the aqueous cleavage of the Si-H bond of Si(OSiH3)3-H (a cluster model of silicon's native oxide) by water (helped by F⁻) (3 further explicit waters, etchant at 1 mol/L, associative path) was studied in ωB97M-V/SMD//B3LYP-D4 (remark: this method missed its lab check), where its ΔE‡_elec(gas) contribution to ΔG‡ (25 °C) equals -52.1 kJ mol⁻¹, its solvation part of ΔG_act (continuum model, T = 25 °C) equals 75.2 kJ mol⁻¹, its ΔZPVE term in ΔG‡ (25 °C) equals 3.0 kJ mol⁻¹, its thermal enthalpy term ΔH‡_therm of the Gibbs energy of activation at 25 °C equals -6.2 kJ mol⁻¹ and its -TΔS term in the Gibbs free energy barrier at 25 °C equals 72.3 kJ mol⁻¹. Within ωB97M-V/SMD//B3LYP-D4, the aqueous-phase hydrolysis of the Si-O linkage by water in the Si(OSiH3)2F-OSiH3 cluster representing SiO2 (3 further explicit waters, in pure water, associative path) (remark: this method missed its lab check) is found to have a ΔE‡_elec(gas) contribution to ΔG‡ (25 °C) of 51.3 kJ mol⁻¹, a solvation part of ΔG_act (continuum model, T = 25 °C) of -45.6 kJ mol⁻¹, a ΔZPVE term in ΔG‡ (25 °C) of 3.2 kJ mol⁻¹, a thermal enthalpy term ΔH‡_therm of the Gibbs energy of activation at 25 °C of -6.8 kJ mol⁻¹ and a -TΔS term in the Gibbs free energy barrier at 25 °C of 61.8 kJ mol⁻¹. HF attack on cluster-modeled low-k organosilicate (Si(OH)2F-CH3) in water with Si-C bond rupture (3 further explicit waters, etchant at 1 mol/L, associative path) was studied in ωB97M-V/SMD//B3LYP-D4 (remark: this method missed its lab check), where its ΔE‡_elec(gas) contribution to ΔG‡ (25 °C) equals 130.9 kJ mol⁻¹, its solvation part of ΔG_act (continuum model, T = 25 °C) equals -33.9 kJ mol⁻¹, its ΔZPVE term in ΔG‡ (25 °C) equals 3.1 kJ mol⁻¹, its thermal enthalpy term ΔH‡_therm of the Gibbs energy of activation at 25 °C equals -1.2 kJ mol⁻¹ and its -TΔS term in the Gibbs free energy barrier at 25 °C equals 51.6 kJ mol⁻¹. Within ωB97M-V/SMD//B3LYP-D4, the Si–Cl cleavage reaction of Si(OH)3-Cl with HF2⁻ in water (3 further explicit waters, etchant at 1 mol/L, associative path) (remark: this method missed its lab check) is found to have a ΔE‡_elec(gas) contribution to ΔG‡ (25 °C) of -92.5 kJ mol⁻¹, a solvation part of ΔG_act (continuum model, T = 25 °C) of 52.1 kJ mol⁻¹, a ΔZPVE term in ΔG‡ (25 °C) of 11.6 kJ mol⁻¹, a thermal enthalpy term ΔH‡_therm of the Gibbs energy of activation at 25 °C of -1.2 kJ mol⁻¹ and a -TΔS term in the Gibbs free energy barrier at 25 °C of 55.5 kJ mol⁻¹. Within ωB97M-V/SMD//B3LYP-D4, the oxidation of the Ge–Si bond in Ge(SiH3)(OH)2-SiH3 (a cluster model of SiGe) by aqueous H2O2 in the presence of NH3 (3 further explicit waters, etchant at 1 mol/L, its parts already together, multistep oxidation) (remark: this method missed its lab check; ωB97M-V's barriers for Ge and SiGe are far above those from measured etch rates) is found to have a ΔE‡_elec(gas) contribution to ΔG‡ (25 °C) of 32.2 kJ mol⁻¹, a solvation part of ΔG_act (continuum model, T = 25 °C) of -34.3 kJ mol⁻¹, a ΔZPVE term in ΔG‡ (25 °C) of 9.9 kJ mol⁻¹, a thermal enthalpy term ΔH‡_therm of the Gibbs energy of activation at 25 °C of -1.2 kJ mol⁻¹ and a -TΔS term in the Gibbs free energy barrier at 25 °C of 58.6 kJ mol⁻¹. the reaction in which peracetic acid oxidizes the Si–Ge bond of the SiGe model cluster Si(GeH3)3–GeH3 in water (3 further explicit waters, etchant at 1 mol/L, one-step oxidation) was studied in ωB97M-V/SMD//B3LYP-D4 (remark: this method missed its lab check; ωB97M-V's barriers for Ge and SiGe are far above those from measured etch rates), where its ΔE‡_elec(gas) contribution to ΔG‡ (25 °C) equals 100.7 kJ mol⁻¹, its solvation part of ΔG_act (continuum model, T = 25 °C) equals -24.5 kJ mol⁻¹, its ΔZPVE term in ΔG‡ (25 °C) equals -3.8 kJ mol⁻¹, its thermal enthalpy term ΔH‡_therm of the Gibbs energy of activation at 25 °C equals -0.5 kJ mol⁻¹ and its -TΔS term in the Gibbs free energy barrier at 25 °C equals 58.5 kJ mol⁻¹. Si-C cleavage by HF2⁻(aq) in Si(CH2SiH3)2F-CH2SiH3 (cluster model for SiC or SiCO) (3 further explicit waters, etchant at 1 mol/L, direct path with no adduct) was studied in ωB97M-V/SMD//B3LYP-D4 (remark: this method missed its lab check; B3LYP-D4 and ωB97M-V disagree, so the saddle may be misplaced), where its ΔE‡_elec(gas) contribution to ΔG‡ (25 °C) equals 48.8 kJ mol⁻¹, its solvation part of ΔG_act (continuum model, T = 25 °C) equals 52.4 kJ mol⁻¹, its ΔZPVE term in ΔG‡ (25 °C) equals -0.3 kJ mol⁻¹, its thermal enthalpy term ΔH‡_therm of the Gibbs energy of activation at 25 °C equals 2.9 kJ mol⁻¹ and its -TΔS term in the Gibbs free energy barrier at 25 °C equals 49.9 kJ mol⁻¹. Within ωB97M-V/SMD//B3LYP-D4, the aqueous cleavage of the Ti-O bond of Ti(OH)3-OTi(OH)3 (a cluster model of TiO2) by HBr (3 further explicit waters, etchant at 1 mol/L, its parts already together, a path on which the metal first binds the new group) (remark: this method missed its lab check; the metal has fewer neighbors than in many solids, so may react far more easily than its film; the metal may hold too few waters; ωB97M-V's barriers on metals are below measured ones; forms with a further bridge, which can be much lower, were left out) is found to have a ΔE‡_elec(gas) contribution to ΔG‡ (25 °C) of 59.1 kJ mol⁻¹, a solvation part of ΔG_act (continuum model, T = 25 °C) of 13.0 kJ mol⁻¹, a ΔZPVE term in ΔG‡ (25 °C) of -15.4 kJ mol⁻¹, a thermal enthalpy term ΔH‡_therm of the Gibbs energy of activation at 25 °C of 0.9 kJ mol⁻¹ and a -TΔS term in the Gibbs free energy barrier at 25 °C of -2.7 kJ mol⁻¹. HBr-induced Ti–N bond rupture in the oxidized titanium nitride surface model Ti(OH)3-NHTi(OH)3 under aqueous conditions (3 further explicit waters, etchant at 1 mol/L, its parts already together, a path on which the metal first binds the new group) was studied in ωB97M-V/SMD//B3LYP-D4 (remark: this method missed its lab check; the metal has fewer neighbors than in many solids, so may react far more easily than its film; the metal may hold too few waters; ωB97M-V's barriers on metals are below measured ones; forms with a further bridge, which can be much lower, were left out), where its ΔE‡_elec(gas) contribution to ΔG‡ (25 °C) equals 52.3 kJ mol⁻¹, its solvation part of ΔG_act (continuum model, T = 25 °C) equals -9.2 kJ mol⁻¹, its ΔZPVE term in ΔG‡ (25 °C) equals -5.7 kJ mol⁻¹, its thermal enthalpy term ΔH‡_therm of the Gibbs energy of activation at 25 °C equals 2.0 kJ mol⁻¹ and its -TΔS term in the Gibbs free energy barrier at 25 °C equals -4.7 kJ mol⁻¹. the breaking of the silicon-silicon bond in SiH(OH)2-SiH3 (a molecular model of silicon) by the F⁻ ion in water (3 further explicit waters, etchant at 1 mol/L, associative path) was studied in ωB97M-V/SMD//B3LYP-D4 (remark: this method missed its lab check), where its ΔE‡_elec(gas) contribution to ΔG‡ (25 °C) equals -101.8 kJ mol⁻¹, its solvation part of ΔG_act (continuum model, T = 25 °C) equals 83.7 kJ mol⁻¹, its ΔZPVE term in ΔG‡ (25 °C) equals 7.1 kJ mol⁻¹, its thermal enthalpy term ΔH‡_therm of the Gibbs energy of activation at 25 °C equals -0.8 kJ mol⁻¹ and its -TΔS term in the Gibbs free energy barrier at 25 °C equals 53.1 kJ mol⁻¹. the aqueous cleavage of the Si-O bond of Si(OH)3-OGa(OH)2(H2O) (a cluster model of a silicate of Ga) by F⁻ (3 further explicit waters, etchant at 1 mol/L, associative path) was studied in ωB97M-V/SMD//B3LYP-D4 (remark: this method missed its lab check; a lower path may exist; the metal has fewer neighbors than in many solids, so may react far more easily than its film; the metal may hold too few waters; forms with a further bridge, which can be much lower, were left out), where its ΔE‡_elec(gas) contribution to ΔG‡ (25 °C) equals 28.7 kJ mol⁻¹, its solvation part of ΔG_act (continuum model, T = 25 °C) equals 46.2 kJ mol⁻¹, its ΔZPVE term in ΔG‡ (25 °C) equals -3.6 kJ mol⁻¹, its thermal enthalpy term ΔH‡_therm of the Gibbs energy of activation at 25 °C equals 0.6 kJ mol⁻¹ and its -TΔS term in the Gibbs free energy barrier at 25 °C equals -3.2 kJ mol⁻¹. Within ωB97M-V/SMD//B3LYP-D4, the reaction of B(OH)2–OB(OH)2 (model compound for B2O3) with HF and the H3O⁺ ion that cleaves the B–O linkage in water (3 further explicit waters, etchant at 1 mol/L, its parts already together, associative path) (remark: this method missed its lab check) is found to have a ΔE‡_elec(gas) contribution to ΔG‡ (25 °C) of -31.6 kJ mol⁻¹, a solvation part of ΔG_act (continuum model, T = 25 °C) of 22.4 kJ mol⁻¹, a ΔZPVE term in ΔG‡ (25 °C) of 4.5 kJ mol⁻¹, a thermal enthalpy term ΔH‡_therm of the Gibbs energy of activation at 25 °C of -1.0 kJ mol⁻¹ and a -TΔS term in the Gibbs free energy barrier at 25 °C of 55.9 kJ mol⁻¹. the aqueous cleavage of the Si-H bond of Si(OSiH3)(SiH3)(OH)-H (a cluster model of silicon with oxygen) by HF2⁻ (3 further explicit waters, etchant at 1 mol/L, associative path) was studied in ωB97M-V/SMD//B3LYP-D4 (remark: this method missed its lab check), where its ΔE‡_elec(gas) contribution to ΔG‡ (25 °C) equals -85.3 kJ mol⁻¹, its solvation part of ΔG_act (continuum model, T = 25 °C) equals 69.4 kJ mol⁻¹, its ΔZPVE term in ΔG‡ (25 °C) equals 3.1 kJ mol⁻¹, its thermal enthalpy term ΔH‡_therm of the Gibbs energy of activation at 25 °C equals -1.0 kJ mol⁻¹ and its -TΔS term in the Gibbs free energy barrier at 25 °C equals 56.8 kJ mol⁻¹. Within ωB97M-V/SMD//B3LYP-D4, the aqueous cleavage of the Si-F bond of Si(OH)2F-F by acid hydrolysis with H3O⁺ (3 further explicit waters, etchant at 1 mol/L, associative path) (remark: this method missed its lab check; probably too high, as the hydronium must stay beside the bond) is found to have a ΔE‡_elec(gas) contribution to ΔG‡ (25 °C) of 99.1 kJ mol⁻¹, a solvation part of ΔG_act (continuum model, T = 25 °C) of -84.1 kJ mol⁻¹, a ΔZPVE term in ΔG‡ (25 °C) of 13.2 kJ mol⁻¹, a thermal enthalpy term ΔH‡_therm of the Gibbs energy of activation at 25 °C of -9.6 kJ mol⁻¹ and a -TΔS term in the Gibbs free energy barrier at 25 °C of 72.0 kJ mol⁻¹. the aqueous cleavage of the W-O bond of WO2(OH)-OWO2OH (a cluster model of WO3) by H3PO4 (3 further explicit waters, etchant at 1 mol/L, a path on which the metal first binds the new group) was studied in ωB97M-V/SMD//B3LYP-D4 (remark: this method missed its lab check; rough, as its top isn't a saddle; the metal has fewer neighbors than in many solids, so may react far more easily than its film; the metal may hold too few waters; ωB97M-V's barriers on metals are below measured ones; forms with a further bridge, which can be much lower, were left out), where its ΔE‡_elec(gas) contribution to ΔG‡ (25 °C) equals 98.4 kJ mol⁻¹, its solvation part of ΔG_act (continuum model, T = 25 °C) equals -51.1 kJ mol⁻¹, its ΔZPVE term in ΔG‡ (25 °C) equals -3.1 kJ mol⁻¹, its thermal enthalpy term ΔH‡_therm of the Gibbs energy of activation at 25 °C equals -0.6 kJ mol⁻¹ and its -TΔS term in the Gibbs free energy barrier at 25 °C equals -0.3 kJ mol⁻¹. the aqueous cleavage of the Si-P bond of SiH2(OH)-PH2 (a cluster model of phosphorus-doped silicon) by HF (3 further explicit waters, etchant at 1 mol/L, associative path) was studied in ωB97M-V/SMD//B3LYP-D4 (remark: this method missed its lab check), where its ΔE‡_elec(gas) contribution to ΔG‡ (25 °C) equals 20.8 kJ mol⁻¹, its solvation part of ΔG_act (continuum model, T = 25 °C) equals -21.1 kJ mol⁻¹, its ΔZPVE term in ΔG‡ (25 °C) equals 4.4 kJ mol⁻¹, its thermal enthalpy term ΔH‡_therm of the Gibbs energy of activation at 25 °C equals -2.0 kJ mol⁻¹ and its -TΔS term in the Gibbs free energy barrier at 25 °C equals 52.2 kJ mol⁻¹.